Task: estimate the r2SCAN meta-GGA result for Ba2Mg12Si7 (P-3).
Answer: rate of change of the band gap with pressure -7.1 meV/GPa, calculated volume deformation potential of the band gap a_V 0.38 eV, calculated dE_g^dir/d ln V 0.80 eV and bulk modulus B 52.8 GPa